Computed values

r2SCAN+rVV10 predicts that AgZnF4 [P21/c] has a largest local moment of 0.55 μ_B, a μ0M of 0.00 T and an energetic preference for ferromagnetism over the lowest-lying alternative ordering of -5 meV per magnetic atom.
DFT-HSE06 gives Ba2AuI5 [C2/m] a ΔHf of -1.53 eV per atom.
DFT-r2SCAN predicts that KMn4AsS3 [P4/mmm] has a largest local moment of 3.91 μ_B, a μ0M of 0.00 T and an energetic preference for ferromagnetism over the lowest-lying alternative ordering of -476.1 meV per magnetic atom.
DFT-r2SCAN gives La2FeGe6 [Amm2] a largest local moment of 2.20 μ_B, a μ0M of 0.00 T, an unsigned degree of spin polarisation at EF of 0.0 % and an energetic preference for ferromagnetism over the lowest-lying alternative ordering of -19.2 meV per magnetic atom.
DFT-PBEsol predicts that FrRbHfF6 [R3] has a magnetization M of 0.00 μB per atom.
r2SCAN+U predicts that Ca5Mn4O10 [C2] has a magnetization M of 0.00 μB per atom.
DFT-PBE gives Cs2MnCl4 [I4/mmm] a magnetization M of 0.00 μB per atom.
r2SCAN+rVV10 gives LiBi3O4I2 [Amm2] a ΔHf of -1.36 eV per atom.
DFT-HSE06 predicts that cubic perovskite CsHgF3 [Pm-3m] has a theoretical minimum direct energy gap of 4.74 eV, a ρ of 6.61 g/cm^3 and an energy relative to the most stable decomposition products of -22 meV/atom.
DFT-r2SCAN gives KAgIrF7 [C2/c] a largest local moment of 0.60 μ_B, a μ0M of 0.00 T and an energetic preference for ferromagnetism over the lowest-lying alternative ordering of -19 meV per magnetic atom.
DFT-r2SCAN predicts that SrV2H6 [Fd-3m] has a ΔHf of -0.42 eV per atom.
r2SCAN+rVV10 predicts that AlNbO4 [Cmcm] has a ρ of 4.26 g/cm^3, an energy relative to the most stable decomposition products of 148 meV/atom and a cohesive energy of 6.64 eV per atom.